| formula | space group | system | theory | remark | result |
|---|---|---|---|---|---|
| monoclinic Zn2SeMoO7 | P21, #4 | arsenic-on-oxygen substitution (site 6 of 7), 1 in 28 | RS-DDH | - | computed widest gap near the Fermi level 2.935 eV; computed gap between filled and empty levels 2.935 eV; net spin moment of the cell 1 μB; largest spin moment on one atom 0.418 μB |
| orthorhombic Li2PbS2Se | Cmc21, #36 | - | TM | - | hole mass (harmonic mean over directions) 0.740 m_e |
| Ca3Cu2Ga9 | Immm | - | DFT-PBEsol | - | bulk modulus 65 GPa |
| PaCl4 | I41/amd | (001) surface, 9.4 Å film | DFT-r2SCAN | - | electron affinity 4.86 eV |
| monoclinic double perovskite Sr2ScNbO6 | - | (010) facet, 5.7 Å film | r²SCAN+rVV10 | - | computed band gap 3.71 eV |
| rhombohedral CaMnF6 | R-3, #148 | - | DFT-HSE06 | doubtful: it relaxed to a cell whose proportions differ from the given one's by over 8% | computed widest gap near the Fermi level 5.638 eV; computed gap between filled and empty levels 5.638 eV; largest spin moment on one atom 2.645 μB |
| rhombohedral Y2NO | R-3m, #166 | (11-20) facet, 10.2 Å film | DFT-r2SCAN | - | mean distance to the nearest neighbour 2.321 Å; distance between the film's outermost nuclei 8.850 Å; shortest distance between two atoms 2.189 Å |
| hexagonal BaPtZn | P63/mmc, #194 | neutral barium vacancy defect, 24-atom cell | DFT-PBEsol | doubtful | density of states within about 0.4 eV of the Fermi level 0.312 states/eV per atom |
| orthorhombic Ti3GaC | Cmmm, #65 | neutral carbon vacancy defect, 30-atom cell | r²SCAN+D3(BJ)-ATM | - | density of states within about 0.4 eV of the Fermi level 0.742 states/eV per atom |
| orthorhombic Sc3InN4 | Cmmm, #65 | carbon-on-nitrogen substitution (site 3 of 4), 1 in 16 | DFT-HSE06 | - | computed gap between filled and empty levels 0.000 eV |
| orthorhombic AuAg3 | Cmcm, #63 | (110) facet, 9.9 Å film | SevenNet-l3i5 (machine-learned potential) | - | surface energy 0.96 J/m² |
| Cd3Zn5Se8 | Pmm2 | neutral Cd-on-Zn antisite (site 1 of 5), 32-atom cell | DFT-r2SCAN | - | mean outward shift of the defect site's first shell of neighbours 0.154 Å; largest shift of a host atom 0.163 Å |
| orthorhombic LaCo2Ga5 | Immm, #71 | (100) facet, 9.9 Å film | DFT (LDA) | doubtful: it includes the strain energy of another functional's geometry | surface energy 1.51 J/m² |
| cubic CaAg2In | Fm-3m, #225 | (110) facet, 9.8 Å film | DFT-HSE06 | - | computed band gap 0.00 eV |
| orthorhombic RuB2 (ruthenium diboride) | Pmmn, #59 | (100) facet, 7.1 Å film | r²SCAN+rVV10 | doubtful: it includes the strain energy of another functional's geometry | surface energy 3.05 J/m² |
| orthorhombic Pt2Cu5Ge | Pbam, #55 | (100) facet, 13.1 Å film | HSEsol | - | work function 4.67 eV |